DFT results

According to HSE06 on r2SCAN geometries, an O atom (bonded to 4 In; 3.07 Å from the defect) at an O vacancy (charge +2; the missing O was bonded to 4 In; nearest metals In at 2.2 Å, In at 2.2 Å, In at 2.4 Å, In at 2.4 Å and In at 3.0 Å) in indium zinc oxide (amorphous, 5 In per 1 Zn) (remark: such values missed their lab check; a learned potential made the glass) has an electric quadrupole coupling constant C_Q of the O-17 nucleus of 4.03 MHz.